DFT results

Compound & Symmetry & Case & Theory & Result \\
\hline
Ag4AlTe2I3 & I-4m2, No. 119 & V_I center & the study of a defect in DD-RSH-CAM (with r2SCAN+rVV10's lattice and size correction) & DD-RSH-CAM donor transition level below the conduction band minimum 1.14 eV; DD-RSH-CAM acceptor transition level of the defect relative to the valence band maximum 1.15 eV; ΔE between deepest V_anion level and nearest band edge (DD-RSH-CAM) 1.14 eV \\
Sr3P2O & R-3c, No. 167 & V_O center & the study of a defect in DD-RSH-CAM (with r2SCAN's lattice and size correction) & DD-RSH-CAM donor transition level below the conduction band minimum 0.94 eV \\